monoclinic gallia, Ti-vacancy pair (Ti_{Ga}–V_{O}), CN(Ga site) = 6 O at 2.00 Å on average, CN(O site) = 3 Ga at 1.87 Å on average, total moment 1 μ_B in the +2 charge state and 0 μ_B in the +1 charge state, using the metastable structure of the +2 charge state; HSE (remark: one charge is never the lowest (negative U); the pair isn't bound at some charges; from an extrapolated curve; such barriers missed their lab check, and real ones can be far lower); classical capture barrier from the configuration-coordinate curves (electron capture at charge +2): 0.27 eV